Simulation summary

HSE06 predicts that VRh (#65) ((100) plane strained biaxially by +1.5%) (remark: without LO-TO splitting) has a highest phonon wavenumber at q = 0 (without LO–TO splitting) of 364 cm-1.
LDA predicts that cubic titanium disulphide (#227) (shear strain of +6.75% between the [110] and [001] directions) (remark: without LO-TO splitting) has a highest phonon wavenumber at q = 0 (without LO–TO splitting) of 403 cm-1.
PBE0 gives Ba4CaTe5 (#139) (remark: without LO-TO splitting) a highest phonon wavenumber at q = 0 (without LO–TO splitting) of 165 cm-1.
r²SCAN predicts that GaAl3P2As2 (Amm2) (remark: without LO-TO splitting) has a highest phonon wavenumber at q = 0 (without LO–TO splitting) of 423 cm-1.
r²SCAN predicts that KH3N3C3O3Cl (R3m) (remark: without LO-TO splitting) has a highest phonon wavenumber at q = 0 (without LO–TO splitting) of 3349 cm-1.
PBEsol gives Al3PAs2 (#119) ((110) plane strained biaxially by +1.6%) (remark: without LO-TO splitting) a highest phonon wavenumber at q = 0 (without LO–TO splitting) of 418 cm-1.
PET-OMat-S (machine-learned potential) predicts that Mg2Rh3In (Cmmm) (-0.75% uniaxial strain along [100]) (remark: without LO-TO splitting) has a highest phonon wavenumber at q = 0 (without LO–TO splitting) of 292 cm-1.
r²SCAN predicts that BaScPdCd (R3m) (remark: without LO-TO splitting) has a highest phonon wavenumber at q = 0 (without LO–TO splitting) of 214 cm-1.
PBEsol predicts that LaCuSb (#194) (remark: without LO-TO splitting) has a highest phonon wavenumber at q = 0 (without LO–TO splitting) of 223 cm-1.
r²SCAN predicts that Pb3CdTe4 (#47) (+2% biaxial strain parallel to (001), zero out-of-plane strain) (remark: without LO-TO splitting) has a highest phonon wavenumber at q = 0 (without LO–TO splitting) of 111 cm-1.
PBEsol gives A15 Nb3Rh (+2% biaxial strain parallel to (111), zero out-of-plane strain) (remark: without LO-TO splitting) a highest phonon wavenumber at q = 0 (without LO–TO splitting) of 275 cm-1.
r²SCAN gives Zn2Sc3InO8 (#166) (remark: without LO-TO splitting) a highest phonon wavenumber at q = 0 (without LO–TO splitting) of 624 cm-1.
r²SCAN gives K2ZnSe2 (#72) (remark: without LO-TO splitting) a highest phonon wavenumber at q = 0 (without LO–TO splitting) of 223 cm-1.
PBEsol predicts that Cs2Hg3Ti2S8 (#2) (remark: without LO-TO splitting) has a highest phonon wavenumber at q = 0 (without LO–TO splitting) of 444 cm-1.
r²SCAN gives Ba4Y3LuO10 (#8) ((010) plane strained biaxially by -1%) (remark: without LO-TO splitting) a highest phonon wavenumber at q = 0 (without LO–TO splitting) of 671 cm-1.
r2SCAN+D4 predicts that K3Cu3P2 (R-3m) (remark: without LO-TO splitting) has a highest phonon wavenumber at q = 0 (without LO–TO splitting) of 375 cm-1.